Task: estimate the r2SCAN+rVV10 result for PH3 on unpassivated amorphous HfO2 (coverage 0.84 per nm², intact) (remark: not checked against measurements; one small patch, and a learned potential made the glass).
Answer: adsorption energy (negative if bound) -1.11 eV

Q: What does r2SCAN on r2SCAN+rVV10 geometries give for a Si atom (in H2ISi; bonded to 2 H and I, and to O of the surface) of reacted SiH2I2 (split into H2ISi (on Cu and O) and I (on Cu)) on bare (111) face of Cu2O (coverage 0.81 per nm²) (remark: another termination may be more stable; the surface is metastable, as it has a lower form; includes a rearrangement of the slab; other products may be lower; less sure, as electrons probably drifted into a level that the hole pulls down)?
A: The Bader atomic charge q(Si) in the core-hole final state, hole charge counted is 1.76 e and the increase in the adsorbate's Bader electron population with the core hole (an overestimate of the charge transfer) is 0.46.

Q: What does r²SCAN give for a Ga atom (bonded to 4 O; to 5 O without the defect; 1.98 Å from the defect) at an O vacancy (charge +2; the missing O was bonded to 4 Ga; nearest metals Ga at 2.0 Å, Ga at 2.1 Å, Ga at 2.5 Å, Ga at 2.7 Å and Ga at 3.1 Å) in amorphous Ga2O3 (a-Ga2O3) (remark: not checked against measurements; a learned potential made the glass; without the cell's charged background, about 0.2 eV higher per unit of positive charge; with the core hole its sign may differ)?
A: The initial-state Ga 1s core-level shift (CLS) from the mean Ga binding energy in the defect-free film is 0.26 eV and the Ga 1s binding energy shift without final-state effects, relative to the same atom in the absence of the defect is 0.19 eV.

Task: estimate the RPBE on rescaled r2SCAN geometries result for an additional S atom in a-Ta2N (mean over cells, without zero-point energy) (remark: not checked against measurements; a most stable site has a host atom moved to another place, and a lower one may have been missed; an unconverged hop may be higher; for H in metallic glasses such barriers are mostly above the measured ones; a learned potential made the glass).
Answer: diffusion activation energy 3.52 eV

Task: estimate the r2SCAN ΔSCF result for the P_{Ge}-N_{O} associate in α-quartz germanium(IV) oxide (P3_121) (charge 0, atom: Ge with 1 N at 1.76 Å and 3 O at 1.77 to 1.78 Å, 1.8 Å from the defect) (remark: such values missed their lab check).
Answer: Ge 2p core-level shift (CLS) referenced to the ideal bulk crystal -0.62 eV, initial-state contribution to the Ge 2p core-level shift relative to the perfect crystal -0.50 eV and final-state contribution to the Ge 2p core-level shift relative to the perfect crystal -0.12 eV

Q: What does r²SCAN give for an H atom (neighbours Zn at 1.63 Å (which has 3 O), Ga at 1.77 Å (4 O); nearest O at 2.35 and 2.54 Å) at an O vacancy holding two H (charge 0; as two H on metals; the missing O was bonded to 2 Ga and 2 Zn; nearest metals Zn at 1.7 Å, Ga at 2.0 Å, Ga at 2.2 Å, Zn at 2.4 Å and Zn at 3.5 Å) in non-crystalline Ga-Zn oxide of metal composition Ga:Zn = 2:1 (remark: such values missed their lab check, which had only other elements; a learned potential made the glass)?
A: The ²H QCC (C_Q) is 0.069 MHz and the η (EFG) is 0.24.

Task: estimate the r²SCAN result for an O atom (bonded to 2 Ga and 1 Zn; 2.61 Å from the defect) at an O vacancy (charge 0; the missing O was bonded to 2 Ga and 2 Zn; nearest metals Ga at 1.5 Å, Zn at 1.5 Å, Ga at 1.9 Å, Zn at 2.9 Å and Ga at 3.5 Å) in non-crystalline Ga-Zn oxide of metal composition Ga:Zn = 1:2 (remark: not checked against measurements; a learned potential made the glass; with the core hole its sign may differ).
Answer: initial-state O 1s core-level shift (CLS) from the mean O binding energy in the defect-free film -0.03 eV and O 1s binding energy shift without final-state effects, relative to the same atom in the absence of the defect -0.14 eV

Task: estimate the r2SCAN+rVV10 result for a free-standing ZrO2 slab (parent phase: polar orthorhombic Pca21, orientation: (101), cation layers: 8) (polar axis c, with 1 × (O replaced by NH) on each face per 37 Å² cell) (remark: not checked against measurements; includes the effect of the field from its faces' net charge; it may have no barrier to the lower form; only metastable).
Answer: absolute excess shear stress per surface along the 5.06 Å lattice vector 0.23 N/m